First-principles data

When AlCr<sub>3</sub>O<sub>6</sub> [P-3m1] is calculated with DFT-HSE06, the theoretical band gap is 2.74 eV.
We ran DFT-r2SCAN on CoNp<sub>2</sub>RbS<sub>4</sub> [Cmcm] and found that its nearest neighbours (Co–S) is 2.32 Å, its nearest neighbours (Np–S) is 2.76 Å and its nearest neighbours (Rb–S) is 3.30 Å.